Computed values

formula, case, theory, remark, linear lattice strain per unit dopant concentration [Å3], calculated lattice-strain component of ΔE_g upon doping [eV]
"heavily magnesium-doped 3C-SiC (F-43m, doping concentration 3.0×10²¹ cm⁻³, 6.25% C-site substitution)", "neutral dopants in a periodic supercell, lattice constants fixed at the undoped r2SCAN values, 3m site symmetry", DFT (r2SCAN), "not checked against measurements; another form is close in energy, and other methods may prefer it", 3.84, 0.023